Simulation summary

Calculations on Ti(OiPr)4 adsorbed on bare bixbyite Y2O3(111) (adsorbed without dissociation, 0.52/nm²) with r2SCAN+rVV10 yield a shortest O-Y bond length between adsorbate and surface of 2.38 Å, a shortest Ti-O bond length between adsorbate and surface of 1.92 Å, a largest change in titanium-oxygen bond length on adsorption of 0.154 Å and a largest change in carbon-oxygen bond length on adsorption of 0.011 Å.